Computed values

rhombohedral ordered CsI2.5Cl0.5 (R-3m)
functional: LDA
CBM effective mass: 2.09 m₀

cubic LiTiRhGe (F-43m)
functional: WC
CBM effective mass: 0.79 m₀

Ba2Al2O5 (C2/m)
functional: PBEsol
CBM effective mass: 0.80 m₀

tetragonal MgBeSi2P4 (I-4)
functional: r2SCAN
CBM effective mass: 0.38 m₀

monoclinic PbMgCd2Zn2Se6 (Cm)
functional: r2SCAN+SOC
CBM effective mass: 0.33 m₀

tetragonal Cs2POF5 (I4mm)
functional: LDA
CBM effective mass: 0.64 m₀

monoclinic Mg2PbI6 (C2/m)
functional: rVV10
CBM effective mass: 0.48 m₀

Cs2LaBiS4 (P2/m)
functional: PBEsol
CBM effective mass: 0.38 m₀

rhombohedral InAl4P3Bi2 (R3m)
functional: HSE06
CBM effective mass: 0.09 m₀

orthorhombic ordered Na0.25K0.75Br (Cmmm)
functional: MS1
CBM effective mass: 0.40 m₀

Ca3SbBr2Cl (P4/mmm)
functional: WC
CBM effective mass: 0.37 m₀

monoclinic SrCa2PbTe2Se2 (P2/m)
functional: PBEsol
CBM effective mass: 0.36 m₀

rhombohedral ScInS2 (R3m)
functional: r2SCAN
CBM effective mass: 0.37 m₀

Zr4Ni4AlGaSb2 (I-4)
functional: r2SCAN
remark: doubtful
CBM effective mass: 0.66 m₀

tetragonal Ag2ScBSe4 (I-4)
functional: mTASK
CBM effective mass: 1.22 m₀

orthorhombic ordered In0.8Al0.2As (Imm2)
functional: mBJ
CBM effective mass: 0.07 m₀